First-principles data

formula & symmetry & case & method & remark & result \\
\hline
(100) D022 TiAl$_{3}$ surface & - & 5.7 Å thick & DFT-LDA & - & vacuum work function 4.2 eV \\
LuAl3 & P63/mmc & (0001) surface, 9.2 Å film & BLYP & - & vacuum work function 3.3 eV \\
4H-Ge & P63/mmc & (0001) surface, 20.0 Å film, hydrogen-capped & rSCAN & - & electron affinity (EA) 4.3 eV \\
Mg3H2Cl4 & I4/mmm & neutral Mg vacancy (4-fold site), 36-atom cell & DFT (PBEsol) & - & net spin magnetisation per cell 1.998 μ_B; largest local magnetic moment (spin contribution) 0.103 μ_B \\
(100) ordered TiSi$_{0.5}$Ge$_{0.5}$ surface & Pmn2$_{1}$, no. 31 & 7.3 Å thick & rSCAN & - & vacuum work function 4.0 eV \\
rhombohedral KNbO$_{3}$ & R3m, no. 160 & Mg at the K position (Mg$_{K}$), substituted fraction x = 1/7 & DFT (PBEsol) & - & calculated largest eigenvalue gap in the neighborhood of the Fermi level 1.790 eV; calculated E$_{LUMO}$ − E$_{HOMO}$ 0.000 eV \\
TiSnSi$_{2}$O$_{8}$ & P3m1, no. 156 & - & DFT (PBE) & doubtful: it includes the strain energy of another functional's geometry & enthalpy of mixing ΔH$_{mix}$ from the P3m1 end members TiSi$_{3}$O$_{8}$ and TiSn$_{3}$O$_{8}$ 0.992 meV per atom \\
VCr3B3C & Amm2 & (010) surface, 4.4 Å film & DFT (PBEsol) & doubtful & DOS within ~0.2 eV of E$_{F}$ 1.030 states/eV per atom \\
rutile-type IrO$_{2}$ & - & Fe at the Ir position (Fe$_{Ir}$), substituted fraction x = 1/8 & DFT (PBEsol) & - & DOS within ~0.4 eV of E$_{F}$ 0.480 states/eV per atom; DOS spin polarization near E$_{F}$ -3.56 %; net spin magnetisation per cell 0.966 μ_B; largest local magnetic moment (spin contribution) 0.907 μ_B \\
PtNiGeSi & P21/m & (010) surface, 3.5 Å film & r2SCAN+rVV10 & doubtful & DOS within ~0.2 eV of E$_{F}$ 0.325 states/eV per atom \\
TaC & - & (001)-oriented slab, with a thickness of about 11 Å & r2SCAN meta-GGA & - & vacuum work function 3.5 eV \\
Na$_{3}$AgIn$_{2}$ & Fd-3m, no. 227 & - & DFT (PBEsol) & - & DOS within ~0.4 eV of E$_{F}$ 0.343 states/eV per atom \\